First-principles data

We ran DFT (r2SCAN) on NpTa2N4 [Cmcm] and found that its volume is 11.9 Å³/atom. We ran DFT (r2SCAN) on Be₂BaSi₂O₇ [No. 31] and found that its bulk modulus is 93 GPa. We ran DFT (r2SCAN) on NbZr₃N₄ [No. 166] and found that its electrons per atom (filled shells, Zr 4d) is 2.4, its band centre from the Fermi level (filled shells, Zr 4d) is -4.45 eV, its electrons per atom (filled shells, Nb 4d) is 3.5, its band centre from the Fermi level (filled shells, Nb 4d) is -4.06 eV, its electrons per atom (filled shells, N 2p) is 4.1 and its band centre from the Fermi level (filled shells, N 2p) is -5.59 eV. We ran DFT (r2SCAN) on HfCs₂O₃ [No. 63] and found that its nearest neighbours (Hf–O) is 1.91 Å and its nearest neighbours (Cs–O) is 3.07 Å. When AuPt₂Mo [No. 123] is calculated with DFT (r2SCAN), the permittivity at 633 nm (ε1) is -1.2 and the permittivity at 633 nm (ε2) is 27. When SrSnGeO5 [C2/c] is calculated with DFT (r2SCAN), the gap slope with pressure is 70.3 meV/GPa, the computed gap slope with log volume is -7.89 eV, the computed least direct gap slope with log volume is -7.78 eV and the hydrostatic bulk modulus is 112 GPa. When Pd2IrO6 [Pnnm] is calculated with DFT (r2SCAN), the sizes of spin moments (with spin-orbit coupling, Ir) is 0.41 μB and the net spin moment (with spin-orbit coupling) is 0.93 μB per formula unit. We ran r²SCAN+rVV10 on ZnSr₂Br₆ [No. 14] and found that its energy above hull is 15 meV/atom, its cohesive energy is 3.55 eV/atom and its density is 4.60 g/cm³. When the 119Sn Mössbauer spectrum of Sr4Sn4O11 [Pm] is calculated with DFT (r2SCAN), the mean isomer shift against CaSnO3 or SnO2 is 0.47 mm/s. When BiPd₁₄Ca [No. 123] is calculated with DFT (r2SCAN), the quadrupole coupling size (Bi) is 9.59 MHz and the highest NQR line (Bi) is 1.60 MHz. When BiLaO₃ [No. 11] is calculated with DFT (r2SCAN), the electrons per atom (filled shells, La 5d) is 1.2, the band centre from the valence band top (filled shells, La 5d) is -2.75 eV, the electrons per atom (filled shells, La 4f) is 0.2, the band centre from the valence band top (filled shells, La 4f) is -1.80 eV, the electrons per atom (filled shells, Bi 6s) is 1.6 and the band centre from the valence band top (filled shells, Bi 6s) is -8.26 eV. We ran DFT (r2SCAN) on Al₄InZn₃Sr₂ [No. 115] and found that its interband ε2 (0.5 eV) is 32, its interband ε2 (0.75 eV) is 22, its interband ε2 (1 eV) is 14, its interband ε2 (1.25 eV) is 13, its interband ε2 (1.5 eV) is 20 and its interband ε2 (2 eV) is 26. We ran hybrid DFT (HSE06) on C₁₁H₉CuIN₃O [No. 2] and found that its computed band gap is 2.67 eV. We ran DFT (r2SCAN) on Au₃AgCu₂ [No. 123] and found that its states at Fermi level with spin-orbit coupling is 0.28 per eV per atom. We ran DFT (r2SCAN) on ZnNi₂Sc₂ [No. 15] and found that its electrons per atom (filled shells, Sc 3d) is 2.0, its band centre from the Fermi level (filled shells, Sc 3d) is -2.04 eV, its electrons per atom (filled shells, Ni 3d) is 8.9, its band centre from the Fermi level (filled shells, Ni 3d) is -2.17 eV, its electrons per atom (filled shells, Zn 3d) is 9.9 and its band centre from the Fermi level (filled shells, Zn 3d) is -7.30 eV. When Ir₃ScB₄ [No. 176] is calculated with DFT (r2SCAN), the reflectance (450 nm) is 48 %, the reflectance (550 nm) is 52 %, the reflectance (633 nm) is 51 % and the reflectance (650 nm) is 51 %. When Pd₂AgO₄ [No. 227] is calculated with DFT (r2SCAN), the nearest neighbours (Pd–O) is 2.07 Å and the nearest neighbours (Ag–O) is 2.24 Å. We ran DFT (r2SCAN) on Ca3Cu4Si4 [Immm] (remark: metallic, and in good metals electrons carry most of the heat) and found that its bulk over shear modulus is 1.85, its longitudinal sound speed is 5.91 km/s, its transverse sound speed is 3.31 km/s, its mean sound speed is 3.68 km/s, its Debye temperature is 418 K and its minimum lattice thermal conductivity is 1.0 W/(m K). We ran DFT (r2SCAN) on Co₇Mn₂Nb₃ [No. 166] and found that its magnetisation is 1.11 T and its spin polarisation at Fermi level is -13 %. When CaBi(BF4)F6 [P21/c] is calculated with r²SCAN shifted to the HSE06 gap, the refractive index at long wavelengths is 1.47, the electronic permittivity is 2.17, the refractive index at 589 nm is 1.49, the birefringence at long wavelengths is 0.020, the birefringence at 589 nm is 0.023 and the Abbe number is 49. We ran r²SCAN+rVV10 on CsGdMgTe3 [Cmcm] and found that its field gradient Vzz (Cs) is 2.88 ×10²¹ V/m², its field gradient's asymmetry (Cs) is 0.08, its quadrupole coupling size (Cs) is 0.239 MHz, its highest NQR line (Cs) is 0.051 MHz, its field gradient Vzz (Gd) is 6.22 ×10²¹ V/m² and its field gradient's asymmetry (Gd) is 0.18. We ran r²SCAN+U on SrCaMnF6 [P312] and found that its electron density of states mass is 0.35 m_e, its effective density of conduction states at 300 K is 5.2e+18 per cm³, its distance to the next conduction band of its spin is 2.51 eV, its distance to the conduction bottom of the other spin is 0.37 eV, its hole mass is 15 m_e and its hole density of states mass is 12 m_e. We ran r²SCAN+rVV10 on La₃CBi [No. 65] and found that its volume is 28.3 Å³/atom. When FeCo2NiN [P4/mmm] is calculated with DFT (r2SCAN), the volume is 10.3 Å³/atom.